alpha-aluminum(III) oxide, Li(Al), charge -2, atom: Al with 6 O at 1.88 to 1.94 Å, 2.7 Å from the defect; r2SCAN ΔSCF (remark: such values missed their lab check, which had only other elements); ΔBE(Al 2p) vs. defect-free bulk: -1.22 eV; initial-state component of the aluminum 2p XPS chemical shift, referenced to the defect-free host: -1.23 eV; final-state relaxation contribution to the Al 2p BE shift from the perfect-lattice value: 0.01 eV
wurtzite aluminium nitride, Al(i), charge +1, atom: Al with 3 N at 1.82 to 1.91 Å and 6 Al at 2.36 to 2.49 Å, part of the defect; HSE06 ΔSCF on r2SCAN geometries (remark: such values missed their lab check, which had only other elements); ΔBE(Al 2p) vs. defect-free bulk: -0.61 eV